{"formula": "gallium-doped wurtzite Al0.67Sc0.33N (16.7% of cation sites)", "case": "zero external stress, single Al24Sc16Ga8N48 SQS cell, concerted ferroelectric switching via layered hexagonal geometry", "xc": "GGA-PBEsol", "spontaneous polarisation along c, taken as half the switched charge [μC cm⁻²]": 111.9}
{"formula": "gadolinium-doped wurtzite Al0.75Sc0.25N (8.33% of cation sites)", "case": "zero external stress, single Al32Sc12Gd4N48 SQS cell, concerted ferroelectric switching via layered hexagonal geometry", "xc": "LDA", "spontaneous polarisation along c, taken as half the switched charge [μC cm⁻²]": 109.1}
{"formula": "boron-doped wurtzite GaN (4.17% of cation sites)", "case": "zero external stress, single Ga46B2N48 SQS cell, concerted ferroelectric switching via layered hexagonal geometry", "xc": "r²SCAN+rVV10", "spontaneous polarisation along c, taken as half the switched charge [μC cm⁻²]": 136.5, "anion switching displacement relative to the cations (mean) [Å]": 1.267, "effective charge of an anion over its travel [e]": -2.97}
{"formula": "HfO2 in the polar orthorhombic Pca2_1 phase", "case": "-3% biaxially strained (011) film, homogeneous polarization reversal, O ions traversing the metal planes, Pbcm path", "xc": "r²SCAN", "remark": "not checked against measurements", "spontaneous polarisation along c, taken as half the switched charge [μC cm⁻²]": 66.8}
{"formula": "wurtzite Al0.75Sc0.25N with B on 8.33% of the cation sites", "case": "(0001) film at 0% biaxial strain, one quasi-random Al32Sc12B4N48 cell, uniform polarization reversal through the layered hexagonal structure", "xc": "r²SCAN+rVV10", "spontaneous polarisation along c, taken as half the switched charge [μC cm⁻²]": 122.2, "anion switching displacement relative to the cations (mean) [Å]": 1.114, "effective charge of an anion over its travel [e]": -3.02}
{"formula": "boron-doped wurtzite Al0.67Sc0.33N (16.7% of cation sites)", "case": "ε = -3% (biaxial), (0001) film, Al24Sc16B8N48 SQS supercell, collective wurtzite-to-wurtzite inversion via the layered-hexagonal geometry", "xc": "r²SCAN+rVV10", "spontaneous polarisation along c, taken as half the switched charge [μC cm⁻²]": 119.0, "anion switching displacement relative to the cations (mean) [Å]": 1.072, "effective charge of an anion over its travel [e]": -2.93}
{"formula": "Hf0.25Zr0.75O2 in the polar orthorhombic Pca2_1 phase", "case": "zero stress, single Zr24Hf8O64 SQS cell, homogeneous polarization switching with polar and spacer layers interchanged", "xc": "r²SCAN", "remark": "not checked against measurements", "spontaneous polarisation along c, taken as half the switched charge [μC cm⁻²]": 51.8}
{"formula": "P6_3mc ZnO", "case": "biaxially strained (+1%) (0001) film, coherent polarization reversal through the layered hexagonal phase", "xc": "r²SCAN", "spontaneous polarisation along c, taken as half the switched charge [μC cm⁻²]": 80.5}
{"formula": "scandium-doped wurtzite GaN (41.7% of cation sites)", "case": "ε = -1% (biaxial), (0001) film, Ga28Sc20N48 SQS supercell, collective wurtzite-to-wurtzite inversion via the layered-hexagonal geometry", "xc": "GGA-PBEsol", "spontaneous polarisation along c, taken as half the switched charge [μC cm⁻²]": 117.4}
{"formula": "wurtzite Al0.67Sc0.33N with B on 8.33% of the cation sites", "case": "(0001) film at -2% biaxial strain, one quasi-random Al28Sc16B4N48 cell, uniform polarization reversal through the layered hexagonal structure", "xc": "LDA", "spontaneous polarisation along c, taken as half the switched charge [μC cm⁻²]": 110.8}
{"formula": "gadolinium-doped wurtzite Ga0.75Sc0.25N (16.7% of cation sites)", "case": "zero external stress, single Ga28Sc12Gd8N48 SQS cell, concerted ferroelectric switching via layered hexagonal geometry", "xc": "r²SCAN", "spontaneous polarisation along c, taken as half the switched charge [μC cm⁻²]": 104.8}
{"formula": "scandium-doped wurtzite AlN (41.7% of cation sites)", "case": "zero external stress, single Al28Sc20N48 SQS cell, concerted ferroelectric switching via layered hexagonal geometry", "xc": "LDA", "spontaneous polarisation along c, taken as half the switched charge [μC cm⁻²]": 95.4}
{"formula": "wurtzite Al0.83Sc0.17N with Gd on 12.5% of the cation sites", "case": "stress-free, one quasi-random Al34Sc8Gd6N48 cell, uniform polarization reversal through the layered hexagonal structure", "xc": "r²SCAN", "spontaneous polarisation along c, taken as half the switched charge [μC cm⁻²]": 111.8}
{"formula": "gallium-doped wurtzite Al0.67Sc0.33N (8.33% of cation sites)", "case": "ε = +3% (biaxial), (0001) film, Al28Sc16Ga4N48 SQS supercell, collective wurtzite-to-wurtzite inversion via the layered-hexagonal geometry", "xc": "LDA", "spontaneous polarisation along c, taken as half the switched charge [μC cm⁻²]": 81.5}
{"formula": "w-AlN with 16.7% Sc on the cation sublattice, ordered as complete columns parallel to c", "case": "stress: 0, cell: Al40Sc8N48, polarization switching: homogeneous, path: via layered hexagonal", "xc": "r²SCAN+rVV10", "spontaneous polarisation along c, taken as half the switched charge [μC cm⁻²]": 122.4, "anion switching displacement relative to the cations (mean) [Å]": 1.120, "effective charge of an anion over its travel [e]": -2.98}
{"formula": "layer-doped Pca21 ZrO2 (Y cation fraction 6.25%, adjacent cation planes parallel to the ab plane filled in succession, charge compensated by vacancies on 1.56% of the O sublattice)", "case": "stress: 0, cell: Zr30Y2O63, polarization switching: homogeneous, path: via tetragonal", "xc": "GGA-PBEsol", "spontaneous polarisation along c, taken as half the switched charge [μC cm⁻²]": 45.8}
{"formula": "wurtzite ZnO with Mg on 66.7% of the cation sites", "case": "(0001) film at +2% biaxial strain, one quasi-random Mg32Zn16O48 cell, uniform polarization reversal through the layered hexagonal structure", "xc": "r²SCAN+rVV10", "spontaneous polarisation along c, taken as half the switched charge [μC cm⁻²]": 66.3, "anion switching displacement relative to the cations (mean) [Å]": 0.952, "effective charge of an anion over its travel [e]": -2.05}
{"formula": "polar orthorhombic ZrO2 (space group Pca2_1) with compensating V_O on 3.12% of O sites and Y on 12.5% of cation sites, the dopants filling adjacent cation planes normal to the b axis in turn", "case": "stress: 0, cell: Zr28Y4O62, polarization switching: homogeneous, path: via tetragonal", "xc": "r²SCAN+rVV10", "remark": "the polar phase is strongly distorted; includes an atom's hop to another site", "spontaneous polarisation along c, taken as half the switched charge [μC cm⁻²]": 32.3, "anion switching displacement relative to the cations (mean) [Å]": 0.360, "effective charge of an anion over its travel [e]": -1.99}
{"formula": "wurtzite-phase Al0.67Sc0.33N in which 2.08% vacancies on the cation sublattice are compensated by 2.08% vacancies on the nitrogen sublattice", "case": "zero external stress, single Al31Sc16N47 SQS cell, concerted ferroelectric switching via layered hexagonal geometry", "xc": "GGA-PBEsol", "spontaneous polarisation along c, taken as half the switched charge [μC cm⁻²]": 94.5}
{"formula": "Hf0.5Zr0.5O2 in the polar orthorhombic Pca2_1 phase", "case": "ε = +2% (biaxial), (001) film, Hf16Zr16O64 SQS supercell, uniform P reversal along the tetragonal-mediated path", "xc": "LDA", "remark": "not checked against measurements; the tetragonal structure is no minimum here, so the path may pass by others", "spontaneous polarisation along c, taken as half the switched charge [μC cm⁻²]": 50.5}
{"formula": "magnesium-doped wurtzite ZnO (16.7% of cation sites)", "case": "ε = 0% (biaxial), (0001) film, Zn40Mg8O48 SQS supercell, collective wurtzite-to-wurtzite inversion via the layered-hexagonal geometry", "xc": "LDA", "spontaneous polarisation along c, taken as half the switched charge [μC cm⁻²]": 86.6}
{"formula": "gadolinium-doped wurtzite AlN (8.33% of cation sites)", "case": "ε = -1% (biaxial), (0001) film, Al44Gd4N48 SQS supercell, collective wurtzite-to-wurtzite inversion via the layered-hexagonal geometry", "xc": "LDA", "spontaneous polarisation along c, taken as half the switched charge [μC cm⁻²]": 133.5}
{"formula": "wurtzite ZnO with Mg on 25% of the cation sites, with the dopants confined to every second basal plane", "case": "stress-free, Zn36Mg12O48 cell, uniform polarization reversal through the layered hexagonal structure", "xc": "r²SCAN+rVV10", "spontaneous polarisation along c, taken as half the switched charge [μC cm⁻²]": 83.1, "anion switching displacement relative to the cations (mean) [Å]": 1.213, "effective charge of an anion over its travel [e]": -2.00}
{"formula": "w-AlN with 8.33% Y on the cation sublattice, ordered as complete columns parallel to c", "case": "stress: 0, cell: Al44Y4N48, polarization switching: homogeneous, path: via layered hexagonal", "xc": "r²SCAN", "spontaneous polarisation along c, taken as half the switched charge [μC cm⁻²]": 127.5}
{"formula": "wurtzite Al0.67Sc0.33N with Mg on 8.33% of the cation sites and O on 8.33% of the anion sites", "case": "zero external stress, single Al28Sc16Mg4N44O4 SQS cell, concerted ferroelectric switching via layered hexagonal geometry", "xc": "GGA-PBEsol", "spontaneous polarisation along c, taken as half the switched charge [μC cm⁻²]": 97.2}
{"formula": "wurtzite AlN with Gd on 33.3% of the cation sites", "case": "(0001) film at -3% biaxial strain, one quasi-random Al32Gd16N48 cell, uniform polarization reversal through the layered hexagonal structure", "xc": "GGA-PBEsol", "spontaneous polarisation along c, taken as half the switched charge [μC cm⁻²]": 123.5}
{"formula": "gallium-doped wurtzite Al0.67Sc0.33N (25% of cation sites)", "case": "zero external stress, single Al20Sc16Ga12N48 SQS cell, concerted ferroelectric switching via layered hexagonal geometry", "xc": "r²SCAN+rVV10", "spontaneous polarisation along c, taken as half the switched charge [μC cm⁻²]": 113.9, "anion switching displacement relative to the cations (mean) [Å]": 1.110, "effective charge of an anion over its travel [e]": -3.02}
{"formula": "boron-doped wurtzite AlN (4.17% of cation sites)", "case": "ε = -1% (biaxial), (0001) film, Al46B2N48 SQS supercell, collective wurtzite-to-wurtzite inversion via the layered-hexagonal geometry", "xc": "r²SCAN+rVV10", "spontaneous polarisation along c, taken as half the switched charge [μC cm⁻²]": 141.9, "anion switching displacement relative to the cations (mean) [Å]": 1.204, "effective charge of an anion over its travel [e]": -2.95}
{"formula": "polar orthorhombic (Pca21) HfO2 with Y on 12.5% of the cation sites and compensating vacancies on 3.12% of the O sites", "case": "zero stress, one Hf28Y4O62 SQS supercell, coherent switching path through the t-phase", "xc": "r²SCAN+rVV10", "spontaneous polarisation along c, taken as half the switched charge [μC cm⁻²]": 37.4, "anion switching displacement relative to the cations (mean) [Å]": 0.410, "effective charge of an anion over its travel [e]": -1.99}
{"formula": "gallium-doped wurtzite Al0.67Sc0.33N (50% of cation sites)", "case": "zero external stress, single Ga24Sc16Al8N48 SQS cell, concerted ferroelectric switching via layered hexagonal geometry", "xc": "LDA", "spontaneous polarisation along c, taken as half the switched charge [μC cm⁻²]": 117.7}
{"formula": "boron-doped wurtzite Al0.75Sc0.25N (2.08% of cation sites)", "case": "zero external stress, single Al35Sc12BN48 SQS cell, concerted ferroelectric switching via layered hexagonal geometry", "xc": "r²SCAN+rVV10", "spontaneous polarisation along c, taken as half the switched charge [μC cm⁻²]": 116.5, "anion switching displacement relative to the cations (mean) [Å]": 1.073, "effective charge of an anion over its travel [e]": -3.01}
{"formula": "gallium-doped wurtzite Al0.67Sc0.33N (16.7% of cation sites)", "case": "ε = +2% (biaxial), (0001) film, Al24Sc16Ga8N48 SQS supercell, collective wurtzite-to-wurtzite inversion via the layered-hexagonal geometry", "xc": "LDA", "spontaneous polarisation along c, taken as half the switched charge [μC cm⁻²]": 96.2}